DFT results

According to r²SCAN+rVV10, GaSnBi$_2$ in No. 122 has a formation enthalpy of 0.2 eV/atom.

In experiments on CsN3 (I4/mcm), the formation enthalpy is -9.92 kJ/mol, or -0.0257 eV/atom. According to r2SCAN meta-GGA, tetragonal CsN$_3$ has a formation enthalpy of -0.2 eV/atom.

At the HSE06+D3 level, HgAuTeI in Pmma shows a formation enthalpy of -0.1 eV/atom.

According to r2SCAN meta-GGA, NaCu4O5 in I4/m (no spin) has a formation enthalpy of -0.8 eV/atom.

According to r2SCAN meta-GGA, Yb$_2$ScTaO$_6$ in No. 146 has a formation enthalpy of -3.5 eV/atom.

At the r²SCAN+rVV10 level, In$_4$SbTe$_3$ in No. 139 shows a formation enthalpy of -0.3 eV/atom.

At the r2SCAN meta-GGA level, fcc La in No. 225 shows a formation enthalpy of 0.0 eV/atom.

At the r²SCAN+rVV10 level, Hg$_2$Mo$_3$I$_5$Br$_3$ in No. 2 shows a formation enthalpy of -0.5 eV/atom.